Calculated properties

Sn4Te5S (C2/m, #12) by r2SCAN+rVV10 (remark: doubtful: the cell and its end members may not have kept one structure) -> excess enthalpy over a mechanical mixture of P-3m1 Sn2Te3 and P-3m1 Sn2S3 24.83 meV/atom